InGaZnO4 in a low-density amorphous state at 5.53 g/cm³, Ga atom (bonded to 4 O at 1.84 to 1.88 Å), quenched sample no. 3, free of defects by r²SCAN with semicore states (remark: such values missed their lab check; a learned potential made the glass) => quadrupole coupling C_Q of ⁷¹Ga 13.2 MHz